First-principles data

CoFeB (Fmmm), +0.8% biaxial strain in the (100) plane | DFT-PBEsol | longest distance from Co to its first shell of neighbours: 2.681 Å | strain normal to the (100) plane: -0.681 %
ordered CoGe₀.₅Si₀.₅ (P2₁), -1.5% uniaxial strain along [001] | DFT-PBE | longest distance from Co to its first shell of neighbours: 2.863 Å | mean transverse strain: 0.432 %
CoP4 (Immm), at 12 GPa | DFT-PBEsol | longest distance from Co to its first shell of neighbours: 2.284 Å | change in volume: -13.28 %
CoRu (C2/m), +1.5% uniaxial strain along [010] | DFT-PBE | longest distance from Co to its first shell of neighbours: 2.687 Å | mean transverse strain: -0.426 %
Co₂VTiSi₂ (Pmc2₁), -2.4% uniaxial strain along [001] | DFT-PBE | longest distance from Co to its first shell of neighbours: 2.773 Å | mean transverse strain: 0.703 %
Ni₂PtCoSi₄ (P2₁/m), -0.8% biaxial strain in the (001) plane | DFT-PBE | longest distance from Co to its first shell of neighbours: 2.837 Å | strain normal to the (001) plane: 0.727 %
Co7Cu3 (Amm2), +1% uniaxial strain along [010] | DFT-PBEsol | longest distance from Co to its first shell of neighbours: 2.558 Å | mean transverse strain: -0.292 %
CoFe₃B₂ (Fmm2), +1.6% uniaxial strain along [010] | DFT-PBE | longest distance from Co to its first shell of neighbours: 2.694 Å | mean transverse strain: -0.385 %
Co2Pt3Ni (C2/m), -1% biaxial strain in the (001) plane | DFT-PBEsol | longest distance from Co to its first shell of neighbours: 2.725 Å | strain normal to the (001) plane: 1.015 %
Fe4Co (Fmmm), +2% uniaxial strain along [010] | DFT-PBE | longest distance from Co to its first shell of neighbours: 2.486 Å | mean transverse strain: -0.516 %
NiCo₂Fe₃ (P2/m), +2% biaxial strain in the (100) plane | DFT-PBE | longest distance from Co to its first shell of neighbours: 2.971 Å | strain normal to the (100) plane: -1.605 %
CoSb2 (Pnnm), -3% biaxial strain in the (010) plane | DFT-PBEsol | longest distance from Co to its first shell of neighbours: 2.505 Å | strain normal to the (010) plane: 1.361 %
RuCo4Si10 (Immm), -0.75% biaxial strain in the (001) plane | DFT-PBE | longest distance from Co to its first shell of neighbours: 2.330 Å | strain normal to the (001) plane: 0.802 %
cobalt monoboride (CoB) (Pnma) | DFT-PBE | longest distance from Co to its first shell of neighbours: 2.149 Å
NiCoGe₂ (Pmc2₁), -0.5% uniaxial strain along [010] | DFT (LDA) | longest distance from Co to its first shell of neighbours: 2.802 Å | mean transverse strain: 0.164 %
NiCo₃Si₈ (Cmmm), -1% uniaxial strain along [100] | DFT-PBE | longest distance from Co to its first shell of neighbours: 2.323 Å | mean transverse strain: 0.335 %
Ni₃CoSi₄ (Pm), +1.5% biaxial strain in the (010) plane | DFT-PBEsol | longest distance from Co to its first shell of neighbours: 2.353 Å | strain normal to the (010) plane: -2.610 %
NiPdCo₆ (Pm), -4.5% biaxial strain in the (001) plane | DFT-PBEsol | longest distance from Co to its first shell of neighbours: 2.624 Å | strain normal to the (001) plane: 2.738 %
Co₁₂NbTi₃ (Cmmm), -0.75% biaxial strain in the (010) plane | DFT-PBEsol | longest distance from Co to its first shell of neighbours: 2.538 Å | strain normal to the (010) plane: 0.493 %
CoNiSi2 (Pmn21), -1% biaxial strain in the (100) plane | DFT-PBE | longest distance from Co to its first shell of neighbours: 2.742 Å | strain normal to the (100) plane: 1.785 %
Ni₂TiCoGe₄ (Pm), +3% biaxial strain in the (100) plane | DFT-PBEsol (remark: doubtful) | longest distance from Co to its first shell of neighbours: 3.049 Å
FeCo (Cmm2), +1.5% biaxial strain in the (010) plane | DFT-PBEsol | longest distance from Co to its first shell of neighbours: 2.451 Å | strain normal to the (010) plane: -1.182 %
Ni₂CoFe₅B₈ (Pm), +2% uniaxial strain along [100] | DFT-PBEsol | longest distance from Co to its first shell of neighbours: 2.132 Å | mean transverse strain: -0.670 %
CoRu₇ (Pmmm), +0.8% biaxial strain in the (001) plane | DFT-PBE | longest distance from Co to its first shell of neighbours: 2.704 Å | strain normal to the (001) plane: -0.431 %